Crystal	Symmetry	Case	Functional	Mean in-plane tensile surface stress [N/m]
D8m Mo₅Si₃ (101) surface	-	Mo-terminated, with Si beneath	r2SCAN meta-GGA	2.2
YbCuW₂O₈ (001) surface	P2/c	terminated by half a layer of YbCu, with O beneath	r2SCAN meta-GGA	-1.0